Computed values

At the B2GP-PLYP-D3(BJ)//ωB97X-D3(BJ) level, the gas-phase dissociation GeH2(SMe2) → GeH(SMe2) + H (remark: not checked against measurements) shows a bond dissociation energy (BDE) at 0 K of 2.89 eV.